First-principles data

| Compound | Symmetry | Method | Result |
|---|---|---|---|
| Sc8Ag2Al | #12 | r2SCAN meta-GGA | shortest Sc–Ag distance 2.82 Å; shortest Sc–Al distance 2.92 Å |
| SrCaPb | Pnma | r2SCAN meta-GGA | shortest Ca–Pb distance 3.22 Å; shortest Sr–Pb distance 3.49 Å |
| C11H12ClFN2O2 | P-1 | r²SCAN+rVV10 | shortest C–Cl distance 1.73 Å |
| RbLaPuBr6 | P-31c | r²SCAN+rVV10 | shortest La–Br distance 2.96 Å; shortest Pu–Br distance 2.98 Å; shortest Rb–Br distance 3.38 Å |